Calculated properties

| compound | theory | nearest Re neighbor distance at the minimum-energy binding site [angstrom] | height above the topmost atom of the clean surface at the most stable adsorption site [angstrom] | adatom local spin magnetic moment, magnitude, by Hirshfeld analysis at the energetically most favorable site [Bohr magnetons] | hcp-hollow energy minus fcc-hollow energy [eV] |
|---|---|---|---|---|---|
| a single Al adatom on Re(0001) | r2SCAN+rVV10 | 2.55 | 1.98 | 0.00 | 0.231 |